Crystal; Method; Remark; Reaction energy for separately adsorbed reactants and products [eV]
the reaction CH2CNH* → CH2CN* + H* on Si-terminated IrSi(011) (axes b < a < c); RPBE//rev-vdW-DF2; not checked against measurements; 0.28